Q: What does r2SCAN+rVV10 give for Cs3Zr2Cl9 in No. 166 (remark: the magnetic order is undecided)?
A: The magnetic moment is 0.07 μB/atom.

Task: estimate the r2SCAN result for ScNiB2 in Pnma.
Answer: density 5.09 g/cm³, energy above competing phases 70 meV/atom, cohesive energy 5.93 eV/atom and states at Fermi level 0.37 per eV per atom

Task: estimate the r2SCAN+rVV10 result for HgBrCl in No. 36.
Answer: formation energy -0.69 eV/atom

Q: What does HSE06 give for Ba14Tm5TaO24 in No. 148 (remark: 4f levels left out)?
A: The calculated least direct gap is 4.72 eV.

Task: estimate the r2SCAN+rVV10 result for TlCuZrTe3 in Cmcm.
Answer: bulk modulus 37 GPa

Q: What does r2SCAN+rVV10 give for ordered In0.5Ga0.5Se in No. 160?
A: The volume is 26.8 Å³/atom.

Task: estimate the r2SCAN+D4 result for V2Pt3 in No. 63.
Answer: density 15.92 g/cm³

Q: What does r2SCAN give for LuTl2 in No. 65?
A: The volume is 25.6 Å³/atom.

Q: What does r2SCAN+rVV10 give for K2TiAt2I4 in No. 128?
A: The calculated band gap is 0.99 eV.

Q: What does r2SCAN give for PdBe5 in No. 216?
A: The magnetic moment is 0.00 μB/atom.

Task: estimate the r2SCAN result for SrLa2Zn3Sn3 in P63/mcm.
Answer: density 6.29 g/cm³, energy above competing phases 48 meV/atom, cohesive energy 3.32 eV/atom and states at Fermi level 0.62 per eV per atom

Task: estimate the HSE06 result for NaLiMg2N2 in P4/nmm.
Answer: calculated least direct gap 2.67 eV

Q: What does HSE06 give for BiTeI in No. 156?
A: The calculated least direct gap is 1.60 eV.
Experimentally, BiTeI (P-3m1) has a band gap of 0.38 eV.

Q: What does PBE give for Tl4HfS4 in No. 9?
A: The magnetic moment is 0.00 μB/atom.

Task: estimate the r2SCAN result for ScMn2Ni3Sb3 in No. 44.
Answer: largest atomic moment 3.96 μB, magnetisation 0.59 T, size of the spin polarisation at Fermi level 64 % and lead of parallel spins over the best other order 48 meV per magnetic atom

Task: estimate the HSEsol result for K4HfS4 in No. 215.
Answer: calculated band gap 3.52 eV

Q: What does HSE06 give for NaHgP in No. 194?
A: The volume is 23.3 Å³/atom.

Q: What does HSE06 with spin-orbit coupling give for Li4CdSn2S7 in No. 9?
A: The calculated band gap is 3.24 eV.
In experiments on it, the band gap is 2.59 eV (monoclinic).

Q: What does HSE06 give for Mn3Fe2Se6 in No. 5?
A: The calculated band gap is 1.65 eV.

Q: What does r2SCAN give for NaEuHf2O6 in Cmmm?
A: The density is 7.97 g/cm³, the energy above competing phases is 95 meV/atom, the cohesive energy is 6.59 eV/atom and the states at Fermi level is 0.28 per eV per atom.

Task: estimate the an optimally tuned hybrid (PBE-based) result for Sr2HgF6 in No. 71.
Answer: tuned share of exact exchange at short range 41.3 % and spread of the Wannier function that it's tuned on 0.72 Å²

Q: What does r2SCAN give for PtIrO4 in P2/m?
A: The density is 11.65 g/cm³, the energy above competing phases is 24 meV/atom, the cohesive energy is 4.79 eV/atom and the states at Fermi level is 0.25 per eV per atom.

Q: What does HSE06 give for La2HgO2S2 in No. 137?
A: The volume is 20.7 Å³/atom.

Q: What does r2SCAN+U give for MnZrO3 in R3c?
A: The largest atomic moment is 4.17 μB, the magnetisation is 0.00 T and the lead of parallel spins over the best other order is -28 meV per magnetic atom.